{"compound": "InGa2AlAs4", "space_group": "Pm, No. 6", "system": "mercury-for-gallium substitution (HgGa) (site 2 of 2), 1 in 8", "method": "DFT-PBEsol", "substitution energy [eV]": 1.32}
{"compound": "(0 0 1) Ti3Cr2N5 surface", "space_group": "Immm, No. 71", "system": "21.9 Å film", "method": "MS-PBEl", "remark": "doubtful: it includes the strain energy of another functional's geometry", "specific surface energy [J m⁻²]": 2.56}